Calculated properties

## a-In–Ga–Zn–O with cation ratio In:Ga:Zn = 3:2:1, In atom (bonded to 6 O; to 5 O without the defect; 2.66 Å from the defect) at an O vacancy (charge 0; the missing O was bonded to 1 In and 2 Ga; nearest metals Ga at 1.5 Å, Ga at 1.7 Å, In at 2.7 Å, Ga at 3.3 Å and Zn at 3.6 Å)
r²SCAN results
remark: such values missed their lab check, which had only other elements; a learned potential made the glass
C_Q (e²qQ/h) of ¹¹⁵In: 229 MHz
asymmetry η$_Q$ of the quadrupole coupling tensor: 0.33

## HfC (hafnium(IV) carbide) (Fm$\bar{3}$m, #225), Zn-for-C substitution, chemical potentials bounded by the elemental phases or spontaneous vacancy formation, competing compounds not considered
optB86b-vdW on r2SCAN geometries results
remark: not checked against measurements
Zn impurity formation energy in the Hf-rich limit, referenced to bulk Zn: 2.27 eV
Zn impurity formation energy in the C-rich limit, referenced to bulk Zn: 3.69 eV

## cubic yttrium sesquioxide, Cu-for-Y substitution, Y site with 6 O ligands, mean bond length 2.28 Å, net spin moment 1 μB when the charge is -1 and 0 μB when it is -2
r²SCAN results
remark: it has rearranged away from the named sites; the host also self-traps holes; from an extrapolated curve; such barriers missed their lab check, and real ones can be far lower
classical barrier to hole trapping by the defect in charge state -2, from configuration-coordinate curves: 0.50 eV

## Ge-doped polar orthorhombic Hf$_{0.75}$Zr$_{0.25}$O$_2$ (Pca2₁) with Ge on 3.12% of cation sites, unstressed, one Hf$_{23}$Zr$_8$GeO$_{64}$ special quasi-random structure, single-domain, long axis labelled 1, positive 3 along the polarization relative to the fluorite parent phase
r2SCAN+rVV10 results
frozen-ion piezoelectric stress coefficient e33: 0.61 C/m2
internal-strain contribution to the piezoelectric constant e33: -2.17 C/m2
clamped-ion elastic stiffness C33: 450 GPa

## the aqueous oxidation of the Si-Si bond of SiH2F-SiH3 (a cluster model of silicon) by H2O2 with NH3, 3 further explicit waters, etchant at 1 mol/L, its parts already together, multistep oxidation
ωB97M-V/C-PCM//B3LYP-D4 results
remark: this method missed its lab check
complexation free energy at 25 °C (reactant complex minus separated reactants): 21.0 kJ/mol
first transition-state Gibbs energy referenced to infinitely separated reactants (silicon–oxygen bond formation and 2 hydrogen transfers, 25 °C): 34.9 kJ/mol
free energy ΔG of the reaction intermediate referenced to infinitely separated reactants (adduct, 25 °C): 4.2 kJ/mol
Gibbs free energy of TS2 (Si–O formation, Si–Si and O–O cleavage, H transfer) relative to the separated reactants at 25 °C: 39.9 kJ/mol
Gibbs free energy of the product complex relative to the separated reactants at 25 °C: -527.4 kJ/mol

## quartz (silicon(IV) oxide) (P3$_2$21, #154), Zr-for-Si substitution paired with F in an interstitial position, charge 0, spin 1/2, about C1 symmetry, nucleus: O with 2 Si at 1.61 Å, 2.42 Å from the atom with the most spin
HSE06 results
local p-channel spin population (PAW-sphere projection): 0.039 electrons

## the reactant complex of the gas-phase ligand exchange Ru(acac)2(CO)2 + AlH3 → RuH(acac)(CO)2 + AlH2(acac), singlet; acac: acetylacetonate
PW6B95-D3(BJ)//ωB97X-D3(BJ) results
remark: not checked against measurements
enthalpy relative to the separated reactants at 298 K: -103.1 kJ/mol

## clean rutile TiO$_2$(110), ordered monolayer of the phosphonic acid C12H24F3O3P (R-PO(OH)2 → RPO3H* + H*, R = 12,12,12-trifluorododecyl, H* on a surface anion)
optB88-vdW on rev-vdW-DF2 geometries results
remark: not checked against measurements; sensitive to the slab's thickness; a small difference, which magnifies errors; at one density or more, not every molecule is bonded to the surface; at one density or more, protons moved, so the layer isn't quite the equation's product
reaction energy ΔE$_r$ per molecule inserted into the monolayer (from 3.49 to 3.92 molecules/nm², negative if downhill): -1.6 eV

## amorphous Ga$_2$O$_3$, O atom (bonded to 3 Ga; 3.56 Å from the defect) at an O vacancy holding two H (charge +2; as one H on metal and a hydroxyl; the missing O was bonded to 3 Ga; nearest metals Ga at 1.7 Å, Ga at 2.1 Å, Ga at 2.9 Å, Ga at 3.3 Å and Ga at 3.4 Å)
HSE06 on r2SCAN geometries results
remark: such values missed their lab check; a learned potential made the glass
¹⁷O QCC (C_Q): -5.49 MHz

## a Ge dangling bond (backed by two Si and one Ge) with N in place of the Ge near the interface of SiO2 on relaxed Si0.5Ge0.5(001), 1.4 Å into the Si0.5Ge0.5 from interface 1
HSE06 results
remark: one site in one model; not checked against measurements
passivation reaction energy (negative if exothermic) exchanging atoms with N2 molecules and Ge (Fermi level at mid-gap of Si0.5Ge0.5): -0.57 eV

## missing O atom with N added, near the boundary of amorphous Al$_2$O$_3$ on amorphous InGa$_3$Zn$_2$O$_8$, 1.2 Å from interface 1 on the amorphous Al$_2$O$_3$ side
HISS results
remark: one site in one model; a metastable level in HSE06; the passivant doesn't stay bonded at the defect; includes a wider rearrangement of the stack; an unsure charge correction; the same calculation in HSE06 missed its lab check
+4/+3 trap level above the valence band edge of amorphous InGa$_3$Zn$_2$O$_8$: 2.21 eV

## CH$_3$C(CH$_2$)NH$_2$ adsorbed on the Pt (111) facet
r2SCAN+rVV10//rev-vdW-DF2 results
remark: the same calculation in rev-vdW-DF2 missed its lab check
E$_{ads}$ (negative if bound): -2.43 eV
formation energy w.r.t. CH$_4$(g) + NH$_3$(g) + H$_2$(g): 1.21 eV

## product complex of the gas-phase abstraction Al(CH3CH(CH3)O)(CH3)2 + NH2 → Al(CH3C(CH3)O)(CH3)2 + NH3, S = 1/2
r2SCAN-D4//ωB97X-D3(BJ) results
remark: not checked against measurements
enthalpy relative to the separated reactants at 298 K: -176.2 kJ/mol

## 4H-carborundum, Al-for-Si substitution paired with an O-for-C substitution, 4H polytype, charge 0, spin 1/2, on the hexagonal site of C and the quasi-cubic site of Si, about C1 symmetry, nucleus: C with 4 Si at 1.85 to 1.88 Å, 1.85 Å from the atom with the most spin
r2SCAN on HSE06 geometries results
spin-up minus spin-down electron count in the atom's Voronoi cell: 0.037 electrons

## otherwise Cl-covered Si(001)-2×1, reaction GeH3SiH3(g) → GeH3* + SiH3* (dissociative adsorption) at the two atoms of one dimer (bare Si and bare Si), 2.36 nm² cell
r2SCAN+rVV10 results
remark: this method missed its lab check on barriers; a lower path may exist
ΔE‡ relative to the adsorbed reactants: 0.88 eV
energy of the transition state with respect to the infinitely separated reactants: 0.09 eV
E$_a$,rev: 2.75 eV

## hydroxylated monoclinic HfO$_2$($\bar{1}$11) surface (2.3 terminal OH/nm², 2.3 bridging OH/nm²), F atom (bonded to Si, and to Hf of the surface) of intact adsorbed SiF2, θ = 0.76 nm⁻²
HSE06 ΔSCF on r2SCAN+rVV10 geometries results
remark: not checked against measurements
F 1s core-level shift (CLS) from the line of F bound to Si in gas-phase SiF$_2$: -1.92 eV

## amorphous ternary oxide containing indium and gallium in a mole ratio of 1 to 1, O atom (neighbours Ga at 1.85 Å (which has 4 O), In at 2.15 Å (5 O), In at 2.22 Å (6 O), In at 2.23 Å (5 O); 1.47 Å from the defect) at an O vacancy (charge +2; the missing O was bonded to 3 In and 1 Ga; nearest metals In at 2.0 Å, In at 2.1 Å, Ga at 2.3 Å, In at 2.5 Å and Ga at 3.3 Å)
LAK with a full core hole on r2SCAN geometries results
remark: such values missed their lab check; a learned potential made the glass
change in oxygen K-edge X-ray absorption onset energy from that of the same atom without the defect: 0.09 eV
E$_{centroid}$(with defect) − E$_{centroid}$(without defect) for the same atom's O K-edge absorption: 0.27 eV

## Cu at the coincidence interface of Ir(111) with Al-terminated α-Al2O3(0001), substituting on the most open Ir site, one solute atom per 0.77 nm², matched at 3:1 surface cells, rotated by 30°, Al2O3 strained by -1.1% and -1.1%
r²SCAN results
remark: not checked against measurements; an idealized interface, with no sites tried inside the Al2O3; the cell's two interfaces act on each other across the thin layer
segregation energy ΔE$_{seg}$ from a bulk Ir substitutional site (negative if bound): -0.42 eV

## reaction Ru(CH2CHCH2)2(cod)* → Ru(CH2CHCH2)(CH2CCH2)(cod)* + H* on Ru(0001) precovered with 7.5 NH per nm², 1.59 nm² cell, cod: 1,5-cyclooctadiene
rev-vdW-DF2 results
remark: this method missed its lab check on clean surfaces' barriers; the layer has a lower arrangement that the search missed
E$_{TS}$ − E$_{IS}$, with the adsorbed reactant as initial state: 0.62 eV

## HF$_2$⁻-mediated Si–O bond scission in the SiO$_2$ model cluster SiF$_3$-OSi(OH)$_3$ in water, 2 additional explicit water molecules, 1 M etchant, associative mechanism
r2SCAN-D4/SMD//B3LYP-D4 results
remark: this method missed its lab check; the vibrations don't confirm a saddle
G$_{rel}$ of the 1st TS (forming Si–F bond, 25 °C, zero at separated reactants): 1.7 kJ/mol

## boron interfacial diffusion at the coincidence-lattice interface of Cu(111) against Ru(0001), near-coincidence match 13:12, rotated through 16.1°, Ru layer strained in plane by -2.7% and -2.7%
PBEsol results
remark: the same calculation in r2SCAN missed its lab check; an idealized interface
total activation energy for diffusion along [$\bar{1}$01]: 0.80 eV
total activation energy for diffusion along [1$\bar{2}$1]: 0.80 eV
activation energy in the easiest direction minus the bulk value: -0.18 eV
ΔQ + E$_{seg}$ for the direction of lowest activation energy, with ΔQ = Q$_{gb}$ − Q$_{bulk}$: -1.80 eV

## CH$_3$CH$_2$I(ads) → CH$_2$CH$_2$I(ads) + H(ads) on acetylacetonate-covered Mo(110) (2.3 ligands/nm²), 1.75 nm² cell, acac: acetylacetonate
r2SCAN+rVV10//rev-vdW-DF2 results
remark: the same calculation in rev-vdW-DF2 missed its lab check on clean surfaces' barriers; the layer has a lower arrangement that the search missed; the path may rise further; any barrier to entering the layer is left out; only an estimate, as no saddle converged; a reactant or product has no intact minimum; further bonds break past the saddle
apparent activation energy relative to the gas-phase reactant: -0.93 eV

## sinoite (disilicon dinitride oxide), migration of the Al interstitial, path: the lowest for long-range travel along one line, charge +3
r²SCAN results
remark: not checked against measurements
lowest principal component of the activation elastic dipole tensor, transition state minus the orientation average of the ground state (positive if the crystal expands): 1.5 eV
intermediate principal component of the activation elastic dipole, saddle point minus orientation-averaged ground state (positive if it expands the crystal): 13.0 eV
largest principal value of the saddle-point elastic dipole tensor relative to the orientationally averaged ground-state dipole tensor (positive for lattice expansion): 21.1 eV

## wurtzite ZnO (P63mc), N on O's site next to Sn on Zn's site, charge +1, Cs symmetry, further mode above the host's phonon bands: the highest of 2, largest on an O with 1 Sn and 3 Zn as neighbours
r²SCAN results
mode frequency (harmonic): 611 1/cm